DFT results

[PBE0-D3(BJ)//ωB97X-D3(BJ)] the gas-phase ion-pair formation e⁻ + W(PH3) → W⁻ + PH3⁺ + e⁻ (remark: not checked against measurements; includes a large, rough spin-orbit shift; a ground state's spin is unsure; the neutral has a lower form): thermochemical threshold E_th(0 K) = 9.64 eV
[CCSD(T)//ωB97X-D3(BJ)] gas-phase dissociative ionization e⁻ + MgMe(NH2) → Mg(NH2) + CH3⁺ + 2 e⁻ (remark: not checked against measurements): thermochemical threshold E_th(0 K) = 12.56 eV
[r2SCAN+rVV10] amorphous Si4O5N2 network, one H2O molecule, one cell's permeation bottleneck, inside a 6 Si/3 N/3 O ring, center 1.77 Å from the nearest original glass atom position, tightest contact 1.87 Å from H to N (remark: not checked against measurements; a learned potential made the glass; for the intact gas, which may also react with the glass): activation energy for permeation, from the gas phase to the top of the easiest path through the glass = 0.42 eV, diffusion barrier (highest point on the lowest-barrier path through the glass, relative to the lowest-energy site) = 1.01 eV, permeation-barrier zero-point correction ΔE_ZPE = 0.12 eV
[rev-vdW-DF2 on r2SCAN+rVV10 geometries] Sn adatom on free-standing 1H-WSe2 monolayer with a WSe_6 vacancy, one W removed with all six nearest Se (remark: the same calculation in r2SCAN+rVV10 missed its lab check; the empty opening is metastable): adsorption energy at the most stable site, relative to the isolated atom (positive = bound) = 6.78 eV, ΔE_min (ref. adatom on pristine sheet) = -5.80 eV
[harmonic transition-state theory on RPBE//rev-vdW-DF2] the reaction CNH2* → NH2* + C* on Si-terminated CoSi2(111) (remark: the surface itself rearranges): log10 of the reverse rate constant in s⁻¹ at 300 °C, per site at unit coverages = 4.2
[HSE06-D3(BJ)//r2SCAN+rVV10] amorphous Al2O3 film surface with an areal OH density of 7.2/nm², MoOF4 adsorbed on a full inhibitor layer of acetylacetone (enol) (bound by Hacac + OH* → C5H7O2* + H2O; 3.6 per nm²), less one molecule per cell,, cell footprint 1.11 nm² (remark: not checked against measurements; one patch of a glass that a learned potential made; the slab has a lower form): molecular ΔE_ads (negative for binding) = -1.16 eV
[ωB97M-V/C-PCM//B3LYP-D4] Si nitride Si-N scission by H2SO4 (Si(OH)3-NH2 cluster, aqueous phase), 1 M pre-complexed etchant, +3 explicit H2O, associative route (remark: this method missed its lab check; the change with temperature is unreliable; ωB97M-V's Si-N barriers are far below those from measured etch rates): decadic logarithm of the Eyring–Polanyi rate per bond in s⁻¹ at 80 °C with the pre-formed etchant complex at 1 mol dm⁻³ = 10.8, decadic logarithm of the Eyring–Polanyi rate per bond in s⁻¹ at 160 °C with the pre-formed etchant complex at 1 mol dm⁻³ = 11.6
[LC-ωPBE-D3(BJ)/SMD//B3LYP-D4] reaction of the OH⁻ anion with In(OH)2(H2O)–NHIn(OH)2(H2O) (model compound for InN) that cleaves the In–N linkage in water, 1 M etchant, +3 explicit H2O, hydrolytic cleavage (remark: this method missed its lab check; includes the metal's uptake of water; the metal may hold too few waters; forms with a further bridge, which can be much lower, were left out): complexation free energy at 25 °C (reactant complex minus separated reactants) = -38.7 kJ mol⁻¹, free energy change from the separate reactants to the In-N bond-breaking transition state at 25 °C = 17.5 kJ mol⁻¹, free energy of the product complex with respect to the isolated reactants at 25 °C = -43.9 kJ mol⁻¹
[r2SCAN+rVV10] one Ga adatom on free-standing monolayer 1H-MoS2 with one Mo replaced by Nb, at the transition state for crossing the sheet: distance from the sheet's mid-plane = 0.80 Å, q_Bader(Ga) = 0.79 e, Ga magnetic moment (Hirshfeld) = 0.06 Bohr magnetons, total spin magnetic moment = 0 Bohr magnetons, closest Ga–S distance = 2.12 Å, closest Ga–Mo distance = 2.37 Å
[DD-PBE0] single H substituting for one O in amorphous In–Ga oxide of composition In:Ga = 2:1 (remark: a learned potential made the glass; not checked against measurements; leaves out sites that trap nothing; some of its traps are shallow in r2SCAN, and may ionise in a larger cell): site-to-site standard deviation of the +1/-1 thermodynamic transition level = 0.25 eV, σ of ε(+1/-1) over sites, after any downhill hop at each charge = 0.26 eV
[PBE0-D3(BJ)//ωB97X-D3(BJ)] gas-phase oxidative-addition pathway from MoBr4 + Si2H6 to Mo(SiH3)2Br4 (remark: the same calculation in ωB97M-V missed its lab check on transition metals' reaction enthalpies): enthalpy change of the reaction at 298 K = 101.6 kJ mol⁻¹
[RPBE//rev-vdW-DF2] surface step cyclo[CH(SiCl)CHCHCHCH]* → cyclo[CH(Si)CHCHCHCH]* + Cl* on the Ni-terminated δ-Ni2Si(100) surface, axes b < a < c (remark: no saddle, as the path falls straight to the products): E_max(proposed path) − E(adsorbed reactant) = 0.00 eV
[PBE0-D3(BJ)] gas-phase reaction VMe4 + H2O → VMe3(OH) + CH4 (remark: not checked against measurements; the barrier from the reactants' complex may be much higher): ΔH^‡ at 298 K for one step, referenced to isolated reactants = 22.0 kJ mol⁻¹, single-step activation entropy from isolated reactants at T = 298 K, p = 1 bar = -156 J/(mol K)
[rev-vdW-DF2] AlMe3 adsorbed on the bare tungsten (110) surface, adsorbed without dissociation, 0.88/nm² (remark: the same calculation in r2SCAN+rVV10 missed its lab check; at best metastable, as a reacted form is lower in r2SCAN+rVV10): E(adsorbate/surface) − E(surface) − ½E(Al2Me6) = -1.43 eV
[PBEsol] In-substituted wurtzite Ga0.75Sc0.25N (16.7% cation-site substitution), stress-free, Ga28Sc12In8N48 SQS supercell, one configuration, monodomain (remark: the same calculation in r2SCAN+rVV10 missed its lab check): d33 = 10.1 pm/V, d31 = -4.3 pm/V, d15 = -4.2 pm/V, substrate-clamped piezoelectric response d33,f along c = 6.08 pm/V
[optB88-vdW//rev-vdW-DF2] SiH2N(CH3)2* → N(CH3)2* + SiH2* on Si-terminated RhSi(011) (MnP-type, b < a < c) (remark: the same calculation in rev-vdW-DF2 missed its lab check): E_a from the adsorbed reactant = 0.55 eV
[r2SCAN + SOC + Boltzmann transport with a constant mean free path] NiSbSe in P213, cubic, r²SCAN geometry (remark: not checked against measurements): three-axis average of the transverse orbital MR at a field-mean free path product of 100 T nm = 1.8 %, three-axis average of the transverse orbital MR at a field-mean free path product of 1000 T nm = 57 %, three-axis-averaged longitudinal orbital magnetoresistance at Bλ = 100 T·nm = 0.79 %, three-axis-averaged longitudinal orbital magnetoresistance at Bλ = 1000 T·nm = 19 %
[unimolecular rate theory on CCSD(T)//PBE0-D3(BJ)] gaseous AlH(CH3)F, 10 Pa in 100 Pa N2 (remark: the same calculation in ωB97M-V missed its lab check on main-group rates): upper bound on the total one-step unimolecular decomposition rate constant, as log10(k/s⁻¹), at 100 °C = -30.7, upper bound on the total one-step unimolecular decomposition rate constant, as log10(k/s⁻¹), at 200 °C = -20.9, upper bound on the total one-step unimolecular decomposition rate constant, as log10(k/s⁻¹), at 300 °C = -14.6, upper bound on the total one-step unimolecular decomposition rate constant, as log10(k/s⁻¹), at 400 °C = -10.1, temperature for an upper-limit total one-step unimolecular decomposition rate of 0.01 s⁻¹ = 740 °C
[r2SCAN+rVV10] freestanding ZrO2 membrane with (100) faces and 6 cation layers, derived from the polar oIII polymorph (Pca2_1), polar axis along c, clean surfaces (remark: not checked against measurements): mean Bader charge of the cations in cation layer 1, counted inward from the surface and averaged over the two faces = 2.60 e, mean Bader charge of the cations in cation layer 2, counted inward from the surface and averaged over the two faces = 2.67 e, mean Bader charge of the cations in cation layer 3, counted inward from the surface and averaged over the two faces = 2.68 e
[ωB97X-D3(BJ)] gaseous Sn(OMe)⁻, triplet, anion of: methoxotin: R_Sn–O = 2.080 Å
[scalar-relativistic PBE0] an isolated pair of neutral C and Mg atoms, lowest electronic state found, relative to the separate atoms (remark: not checked against measurements): pair potential V(r) at r = 0.07 Å = 9408.2 eV, pair potential V(r) at r = 0.1 Å = 5601.8 eV, pair potential V(r) at r = 0.125 Å = 3932.6 eV, pair potential V(r) at r = 0.15 Å = 2896.0 eV, pair potential V(r) at r = 0.2 Å = 1750.2 eV, pair potential V(r) at r = 0.25 Å = 1164.9 eV
[rev-vdW-DF2] (CH3)2NNH2 adsorbed on Ru(0001) precovered with 1.3 dmbd per nm², 1.59 nm² cell, dmbd: 2,3-dimethylbutadiene: q_ads (Bader) = 0.13 e, work function change upon adsorption, ΔΦ = -0.69 eV, ω_max of the adsorbate (harmonic) = 3339 cm-1
[HSE06 on r2SCAN geometries] amorphous In-Ga-Zn oxide (In:Ga:Zn = 5:1:6), O atom (bonded to 1 Ga and 3 Zn; 3.40 Å from the defect) at interstitial H (charge -1; as H on metal; nearest metals Zn at 1.6 Å, In at 2.0 Å, Zn at 3.0 Å, Ga at 3.1 Å and Zn at 3.2 Å) (remark: such values missed their lab check; a learned potential made the glass; usually not the lowest form at this charge): NQCC C_Q for ¹⁷O = 4.20 MHz
[r2SCAN] wurtzite gallium nitride in P63mc, hexagonal, fluorine interstitial complexed with a gallium vacancy, charge-state-specific ground-state geometry (remark: not checked against measurements): relaxation volume for q = -2, E_F at the VBM = 7.9 Å^3, relaxation volume at charge -2, Fermi level at the bottom of the conduction band = -3.5 Å^3, rate of change of the formation energy with equibiaxial tensile strain in (001), charge -2, Fermi level at the top of the valence band = -122 meV/%, strain derivative of the defect formation energy for uniaxial stress along [100] (tensile strain positive), charge state -2, E_F at the VBM, minimum over defect orientations = -53 meV/%, strain coefficient of the formation energy (tension positive) for uniaxial loading along [100] with free lateral relaxation, most positive over orientations, charge -2, Fermi level at E_V = -18 meV/%
[rev-vdW-DF2] SiH3N(CH3)2 on the Si/Ti-terminated C54 TiSi2(131) surface (a < b < c setting) (remark: this method missed its lab check on binding energies; some starts fell apart, so it may be short-lived): ΔG_ads (harmonic approximation, 200 °C, 10 Pa) = -0.45 eV, ΔG_ads (harmonic approximation, 300 °C, 10 Pa) = -0.17 eV, ΔG_ads (harmonic approximation, 400 °C, 10 Pa) = 0.11 eV
[r2SCAN+rVV10//rev-vdW-DF2] splitting of chemisorbed AlCl3F into adsorbed AlCl2F and a chlorine adatom on Al-terminated Al3Ta(110) (remark: the same calculation in rev-vdW-DF2 missed its lab check): E_a from the adsorbed reactant = 0.03 eV
[r2SCAN] wurtzite beryllium oxide in P63mc, hexagonal, beryllium vacancy complexed with a boron atom occupying a beryllium lattice site, charge +1, C1 symmetry, local vibrational mode: the only one, mainly a stretch of O-B (remark: its lab check passed, but had no case like this; may lie within the host's longitudinal optical band): ω_harm = 1120 cm-1, mode wavenumber in the harmonic approximation (defect B as B-10 rather than B-11) = 1151 cm-1, harmonic LVM frequency with one ¹⁶O located 1.43 Å from the defect B replaced by ¹⁸O = 1110 cm-1
[r2SCAN + Boltzmann transport with a constant mean free path] yttrium nickel arsenide (Y2Ni12As7) in P-6, hexagonal, r²SCAN geometry (remark: this method missed its lab check; so anisotropic that a polycrystal's value can lie far from the mean): effective carrier density derived from the magnitude of the averaged Hall coefficient at 295 K = 0.840 ×10²² cm⁻³, Hall mobility per nm of mean free path at 295 K = 2.73 cm²/(V s)
[r2SCAN] Si3≡Si• dangling bond near the SiO2/Si(001) interface, 0.7 Å into the Si from interface 2, total charge +1, reaction: Si-H + H on an anion → bare Si + H2 (remark: one path at one site in one model; the reactants have a lower arrangement; only H's modes are counted; the same calculation in HSE06 missed its lab check): zero-point energy contribution to the forward reaction barrier for hydrogen (¹H) = -0.129 eV, zero-point vibrational energy (ZPVE) correction to the forward barrier height, deuterium case = -0.091 eV, change in reverse barrier height due to zero-point energy, H case = 0.033 eV, ΔZPE of the reverse barrier with deuterium = 0.023 eV, zero-point energy of the products minus that of the reactants, with hydrogen = -0.162 eV, reaction ZPE change, products minus reactants, with D = -0.115 eV
[scalar-relativistic CCSD(T)] an isolated pair of neutral N and O atoms, lowest electronic state found, relative to the separate atoms (remark: not checked against measurements): pair potential V(r) at r = 0.05 Å = 11575.1 eV, pair potential V(r) at r = 0.07 Å = 7409.0 eV, pair potential V(r) at r = 0.1 Å = 4439.3 eV, pair potential V(r) at r = 0.125 Å = 3123.3 eV, pair potential V(r) at r = 0.15 Å = 2290.4 eV, pair potential V(r) at r = 0.2 Å = 1345.3 eV
[HSE06 on r2SCAN geometries] amorphous In-Zn-O with In:Zn = 1:2, In atom (neighbours O at 2.17, 2.19, 2.20, 2.21, 2.23 and 2.32 Å; nearest metal Zn at 3.09 Å; 6.02 Å from the defect) at an O vacancy (charge +1; the missing O was bonded to 1 In and 3 Zn; nearest metals In at 2.2 Å, Zn at 2.4 Å, Zn at 2.5 Å, Zn at 2.6 Å and Zn at 3.3 Å) (remark: not checked against measurements; a learned potential made the glass; the structure isn't a minimum in HSE06; it may ionize in a larger cell; this method's Ga and In couplings were 30 to 70% too small in two measured radicals; the isotropic part lacks core polarization; this form is never the stable one in HSE06): ¹¹⁵In hyperfine tensor average (A_xx + A_yy + A_zz)/3 = 25.4 MHz, ¹¹⁵In HFCC (smallest-magnitude principal component) = 24.4 MHz, intermediate-magnitude principal value of the ¹¹⁵In hyperfine tensor = 24.4 MHz, largest-magnitude principal value of the ¹¹⁵In hyperfine tensor = 27.5 MHz
[r2SCAN + SOC] scandium iridium silicide (ScIr3Si7) in R-3c, rhombohedral, r²SCAN geometry (remark: its Fermi surface is small, so slight doping could change this greatly): ρ₀λ product along a (constant mean free path approximation) = 240 ×10⁻¹⁶ Ω m², ρ₀λ product along c (constant mean free path approximation) = 341 ×10⁻¹⁶ Ω m², constant-mean-free-path ρλ (harmonic mean over the three principal axes) = 267 ×10⁻¹⁶ Ω m²